Calculated properties

| Formula | Space group | Case | Theory | Electron effective mass [m_e] |
|---|---|---|---|---|
| ordered Cd0.8Zn0.2Se | I-4 | (001) plane strained biaxially by -2.4% | r²SCAN | 0.10 |